First-principles data

bare ruthenium(0001), reaction [C3H5O]* + Ru(tmm)(CO)3 → [C3H5O]Ru(tmm)(CO)2* + CO (Ru(tmm)(CO)3 = tricarbonyl(trimethylenemethane)ruthenium) at a full inhibitor layer of acetone (bound by acetone → C3H5O* + ½ H2; 4.4 per nm²), 1.57 nm² cell, gas at 10 Pa | transition-state theory on rev-vdW-DF2//r²SCAN+rVV10 (remark: not checked against measurements; from a constrained structure, not a true saddle; the final products' energy is unknown; with estimated vibrations) | log10 of the net rate per site in s⁻¹ at 150 °C, ignoring competing reactions: -22.0 | log10 of the net rate per site in s⁻¹ at 250 °C, ignoring competing reactions: -18.0 | log10 of the net rate per site in s⁻¹ at 350 °C, ignoring competing reactions: -15.3
amorphous WO3 surface bearing 4.1 OH groups per square nanometer, a model of the native oxide on W metal, reaction O-H* + MoCl5 → O-MoCl4* + HCl at a full inhibitor layer of ethanol (bound by EtOH + OH* → C2H5O* + H2O; 3.4 per nm²), 1.46 nm² cell, gas at 10 Pa | transition-state theory on HSE06-D3(BJ)//r²SCAN+rVV10 (remark: not checked against measurements; a surface atom is drawn up, over an unknown barrier; from a constrained structure, not a true saddle; one patch of a glass that a learned potential made; the products lie above the transition state; with estimated vibrations) | log10 of the net rate per site in s⁻¹ at 250 °C, ignoring competing reactions: 3.2 | log10 of the net rate per site in s⁻¹ at 400 °C, ignoring competing reactions: 2.6 | log10 of the net rate per site in s⁻¹ at 550 °C, ignoring competing reactions: 2.2
(0001) surface of wurtzite CoO bearing 5.7 bridging OH groups per square nanometre, representing cobalt native oxide, reaction O-H* + Ru(cymene)(chd) → O-Ru(chd)(cymene·H)* (Ru(cymene)(chd) = (1,3-cyclohexadiene)(p-cymene)ruthenium), 1.40 nm² cell, gas at 10 Pa | transition-state theory on optB88-vdW//r²SCAN+rVV10 (remark: r2SCAN+rVV10 missed its lab check on sticking probabilities; a lower path may exist; this method nearly closes the oxide's gap; with estimated vibrations) | log10 k_fwd (k_fwd in s⁻¹, adsorbed reactant) at 250 °C: -2.9
bare tungsten(110), (cyclopentadienyl)trimethoxohafnium adsorbed on a full inhibitor layer of butanethiol (bound by BuSH → C4H9S* + ½ H2; 6.1 per nm²), less one molecule per cell,, 1.48 nm² cell | transition-state theory on optB88-vdW//r²SCAN+rVV10 (remark: not checked against measurements; the reference layer relaxed to a lower form; with estimated vibrations) | activation energy for molecular desorption from the Arrhenius equation at 250 °C: 0.84 eV | log10 of the molecular desorption rate constant in s⁻¹ at 150 °C: 8.3 | log10 of the molecular desorption rate constant in s⁻¹ at 250 °C: 10.2 | log10 of the molecular desorption rate constant in s⁻¹ at 350 °C: 11.5
a-SiO2 (4.1 OH/nm²), reaction O-H* + Ni(dmap)2 → O-Ni(dmap)* + Hdmap (Ni(dmap)2 = bis(1-dimethylamino-2-propoxo)nickel) at a full inhibitor layer of (dimethylamino)trimethylsilane (bound by SiMe3(NMe2) + H* → SiC3H9* + C2H7N; 2.8 per nm²), 1.45 nm² cell, gas at 10 Pa | transition-state theory on HSE06-D3(BJ)//r²SCAN+rVV10 (remark: not checked against measurements; crowded by its periodic images; from a constrained structure, not a true saddle; its electronic state is in doubt; one patch of a glass that a learned potential made; the slab has a lower form; with estimated vibrations) | log10 k_fwd (k_fwd in s⁻¹, adsorbed reactant) at 250 °C: -17.4
hydroxylated rutile-type SnO2(110) with 4.7 μ1-OH and 4.7 μ2-OH per nm², reaction O-H* + MoF6 → O-MoF5* + HF, 1.29 nm² cell, gas at 10 Pa | transition-state theory on optB88-vdW//r²SCAN+rVV10 (remark: not checked against measurements; other bonds change too; sensitive to the slab's thickness) | Arrhenius-form activation energy for release of the gaseous product from the surface at 250 °C: 0.57 eV | log10(k_des/s⁻¹) of the gaseous product at 250 °C: 9.8
disordered RuO2 layer on Ru(0001), with 3.8 OH per nm² (a model of ruthenium's native oxide), HfCl4 adsorbed on a full inhibitor layer of 3-hexyne (bound by hexyne → C6H10*; 0.6 per nm²), 1.57 nm² cell | r²SCAN+rVV10 (remark: one patch of a glass that a learned potential made) | shortest distance from the molecule's Cl to the surface's Ru: 2.42 Å | shortest distance from the molecule's Hf to the surface's O: 2.02 Å | Δz of the precursor's Hf from the undisturbed layer's top heavy atom, positive above it: -1.6 Å | net molecular charge in the adsorbed state (Bader partitioning): 0.05 e
bare copper(111), reaction Ru(dmpd)2 → Ru(dmpd)* + dmpd* (Ru(dmpd)2 = bis(2,4-dimethylpentadienyl)ruthenium) at a full inhibitor layer of aniline (bound by aniline → C6H6N* + ½ H2; 5.4 per nm²), 1.48 nm² cell, gas at 10 Pa | transition-state theory on rev-vdW-DF2//r²SCAN+rVV10 (remark: not checked against measurements; a surface atom is drawn up, over an unknown barrier; from a constrained structure, not a true saddle; the final products' energy is unknown; with estimated vibrations) | log10 of the net rate per site in s⁻¹ at 150 °C, ignoring competing reactions: -34.7 | log10 of the net rate per site in s⁻¹ at 250 °C, ignoring competing reactions: -28.2 | log10 of the net rate per site in s⁻¹ at 350 °C, ignoring competing reactions: -23.8
aminated monoclinic HfO2(001) surface with 3.8 NH2 and 3.8 OH groups per nm² (all in bridging sites), tricarbonyl(trimethylenemethane)ruthenium adsorbed, 1.06 nm² cell, gas at 10 Pa | transition-state theory on r²SCAN+rVV10 (remark: not checked against measurements; a lower, reacted state exists; the slab has a lower form) | base-10 logarithm of the equilibrium fractional coverage of the intact adsorbate at 250 °C, without reactions: -7.6
H-passivated Ge(100)-2×1 with each dimer atom bonded to one H, reaction Ge-H* + MoOCl4 → Ge-(MoOCl4·H)*, 1.28 nm² cell, gas at 10 Pa | transition-state theory on rev-vdW-DF2//r²SCAN+rVV10 (remark: this method missed its lab check on sticking probabilities; a higher saddle may lie on the way; an electron probably moves on adsorption; the product can fall back, so it assumes a further step that takes 1 s; with estimated vibrations) | log10 of the net rate per site in s⁻¹ at 150 °C, ignoring competing reactions: -12.3 | log10 of the net rate per site in s⁻¹ at 250 °C, ignoring competing reactions: -12.5 | log10 of the net rate per site in s⁻¹ at 350 °C, ignoring competing reactions: -12.6 | log10 of the net rate per site in s⁻¹ at 450 °C, ignoring competing reactions: -12.7
amorphous Al2O3 with 7.2 OH per nm², reaction O-[C10H23Si]* + MoO2Cl2 → O-MoOCl2(O[C10H23Si])* at a full inhibitor layer of (dimethylamino)dimethyl(octyl)silane (bound by SiMe2(nOct)(NMe2) + H* → SiC10H23* + C2H7N; 2.7 per nm²), 1.11 nm² cell, gas at 10 Pa | transition-state theory on HSE06-D3(BJ)//r²SCAN+rVV10 (remark: not checked against measurements; an unconfirmed saddle; one patch of a glass that a learned potential made; the product can fall back, so it assumes a further step that takes 1 s; the slab has a lower form; with estimated vibrations) | log10 of the net rate per site in s⁻¹ at 250 °C, ignoring competing reactions: -8.1 | log10 of the net rate per site in s⁻¹ at 400 °C, ignoring competing reactions: -7.3 | log10 of the net rate per site in s⁻¹ at 550 °C, ignoring competing reactions: -8.6
bare TiN(100) slab, bis(cyclopentadienyl)nickel adsorbed on a full inhibitor layer of butanethiol (bound by BuSH → C4H9S* + ½ H2; 5.6 per nm²), less one molecule per cell,, 1.78 nm² cell, gas at 10 Pa | transition-state theory on optB88-vdW//r²SCAN+rVV10 (remark: not checked against measurements; the reference layer relaxed to a lower form; with estimated vibrations) | base-10 logarithm of the equilibrium fractional coverage of the intact adsorbate at 250 °C, without reactions: -7.3
bare CoSi2(111) slab with a Si-Co-Si top trilayer, HfCl4 adsorbed on a full inhibitor layer of (dimethylamino)trimethylsilane (bound by SiMe3(NMe2) → SiC5H14N* + H*; 2.7 per nm²), 1.10 nm² cell | r²SCAN+rVV10 | closest Hf···H contact, Hf of the molecule to H of an inhibitor: 2.90 Å | Δz of the precursor's Hf from the undisturbed layer's top heavy atom, positive above it: 2.3 Å | net molecular charge in the adsorbed state (Bader partitioning): 0.00 e
bare β-Mo2N(001), reaction HfCl4 → HfCl3* + Cl*, 1.44 nm² cell, gas at 10 Pa | transition-state theory on rev-vdW-DF2//r²SCAN+rVV10 (remark: this method missed its lab check on sticking probabilities; its electronic state is in doubt; r2SCAN+rVV10's magnetism here may be an artefact; the slab has a lower form) | Arrhenius activation energy at 250 °C, relative to the adsorbed state: 0.84 eV | log10 k_fwd (k_fwd in s⁻¹, adsorbed reactant) at 250 °C: 5.3 | log10 of the forward rate per site in s⁻¹ at 250 °C, ignoring the reverse reaction: 4.1
clean C54-TiSi2(001) surface, reaction Hf(MeCp)2Me2 → C14H19Hf* + H* (by C-H scission; Hf(MeCp)2Me2 = dimethylbis(methylcyclopentadienyl)hafnium), 1.57 nm² cell, gas at 10 Pa | transition-state theory on rev-vdW-DF2//r²SCAN+rVV10 (remark: this method missed its lab check on sticking probabilities; includes a rearrangement of the surface; the slab has a lower form) | Arrhenius activation energy at 250 °C, relative to the adsorbed state: 0.60 eV | log10 k_fwd (k_fwd in s⁻¹, adsorbed reactant) at 250 °C: 5.8
pristine tetragonal W2N(001) adopting the β-Mo2N structure, tricarbonyl(trimethylenemethane)ruthenium adsorbed, 1.46 nm² cell, gas at 10 Pa | transition-state theory on r²SCAN+rVV10 (remark: not checked against measurements; the adsorbed molecule has a nearly broken bond; the slab has a lower form) | base-10 logarithm of the equilibrium fractional coverage of the intact adsorbate at 250 °C, without reactions: 0.0
H-terminated Si0.5Ge0.5(100)-(2×1) (one H per dimer atom), reaction Ge-H* + MoO2Cl2 → Ge-MoO2Cl* + HCl, 1.22 nm² cell | optB88-vdW//r²SCAN+rVV10 (remark: not checked against measurements; one random arrangement of the alloy) | reaction energy to the adsorbed products, relative to the separated reactants: -0.02 eV | energy of the separated products relative to the separated reactants: 0.32 eV | E_des of the gaseous product: 0.34 eV
bare Pt(111), reaction [C4H10O3P]* + Ru(tmm)(CO)3 → [C4H10O3P]Ru(tmm)(CO)2* + CO (Ru(tmm)(CO)3 = tricarbonyl(trimethylenemethane)ruthenium) at a full inhibitor layer of butylphosphonic acid (bound by BuPO3H2 → PC4H10O3* + ½ H2; 4.8 per nm²), 1.67 nm² cell, gas at 10 Pa | transition-state theory on rev-vdW-DF2//r²SCAN+rVV10 (remark: not checked against measurements; an unconfirmed saddle; with estimated vibrations) | log10 of the net rate per site in s⁻¹ at 150 °C, ignoring competing reactions: -18.8 | log10 of the net rate per site in s⁻¹ at 250 °C, ignoring competing reactions: -15.6 | log10 of the net rate per site in s⁻¹ at 350 °C, ignoring competing reactions: -13.3
Mo(110)-(2×1)-O (0.5 ML, threefold hollow sites), HfCl4 adsorbed on a full inhibitor layer of aniline (bound by aniline → C6H6N* + ½ H2; 3.9 per nm²), less one molecule per cell,, 1.82 nm² cell | optB88-vdW//r²SCAN+rVV10 (remark: not checked against measurements; it binds more strongly between the inhibitors) | adsorption energy for molecular (undissociated) adsorption, negative if favorable: -0.77 eV
hydroxylated monoclinic ZrO2(-111), with 4.5 bridging OH per nm², carrying the product of Mo(C6H6)2 → Mo(C6H6)* + C6H6, H2 adsorbed, 1.33 nm² cell | optB88-vdW//r²SCAN+rVV10 (remark: not checked against measurements; the precursor's own reaction is doubtful) | adsorption energy for molecular (undissociated) adsorption, negative if favorable: -0.13 eV
amorphous Si3N4 with 4.3 NH2 and 4.3 NH per 100 Å² of surface, reaction N-H* + Ru(tmm)(CO)3 → N-Ru(CO)3(tmm·H)* (Ru(tmm)(CO)3 = tricarbonyl(trimethylenemethane)ruthenium) at a full inhibitor layer of octylphosphonic acid (bound by OctPO3H2 + NH2* → PC8H18O3* + NH3; 4.3 per nm²), less one molecule per cell,, 1.16 nm² cell | optB88-vdW//r²SCAN+rVV10 (remark: not checked against measurements; a lower path may exist; energies may be too low, as the slab itself rearranged; from a constrained structure, not a true saddle; its edge-sharing tetrahedra may be unusually reactive; one patch of a glass that a learned potential made; the reference layer relaxed to a lower form; the slab has a lower form) | transition-state energy referenced to the reactants at infinite separation: 5.08 eV | activation barrier relative to the adsorbed state: 6.02 eV | inhibitor-induced shift in transition-state energy (inhibited minus uninhibited surface, each at its best site): 4.95 eV
Si(100)-(2×1), with one H on each dimer atom, carrying the product of Si-H* + Ru(EtCp)(dmpd) → Si-Ru(EtCp)* + Hdmpd, reaction Ru(EtCp)* + H2 → RuH* + EtCpH, 1.18 nm² cell, gas at 10 Pa | transition-state theory on HSE06-D3(BJ)//r²SCAN+rVV10 (remark: not checked against measurements; the reference surface relaxed to a lower form; the saddle may be that of another motion) | Arrhenius activation energy at 250 °C, relative to the adsorbed state: 0.43 eV | log10 k_fwd (k_fwd in s⁻¹, adsorbed reactant) at 250 °C: 6.9 | log10 of the forward rate per site in s⁻¹ at 250 °C, ignoring the reverse reaction: 2.3
a-MoO3 with 4.1 OH/nm² (Mo native oxide model), reaction O-H* + MoO2Cl2 → O-MoO2Cl* + HCl at a full inhibitor layer of ethanol (bound by EtOH + OH* → C2H5O* + H2O; 3.4 per nm²), less one molecule per cell,, 1.46 nm² cell | optB88-vdW//r²SCAN+rVV10 (remark: not checked against measurements; from a constrained structure, not a true saddle; one patch of a glass that a learned potential made) | transition-state energy referenced to the reactants at infinite separation: -0.23 eV | activation barrier relative to the adsorbed state: 0.74 eV | inhibitor-induced shift in transition-state energy (inhibited minus uninhibited surface, each at its best site): -0.23 eV
a-InGaZnO4 (6.9 OH/nm²), reaction O-H* + HfCp(NMe2)3 → O-Hf(C5H5)(NMe2)2* + HNMe2 (HfCp(NMe2)3 = (cyclopentadienyl)tris(dimethylamido)hafnium), 1.16 nm² cell | optB88-vdW//r²SCAN+rVV10 (remark: r2SCAN+rVV10 missed its lab check on barriers; a lower path may exist; one patch of a glass that a learned potential made; the slab has a lower form) | activation barrier relative to the adsorbed state: 1.06 eV | transition-state energy referenced to the reactants at infinite separation: -1.51 eV